Calculated properties

DFT (PBEsol) gives PtPd₂IrSi₄ in Pm a mean distance from the Ir site to its 6 nearest neighbours of 2.451 Å.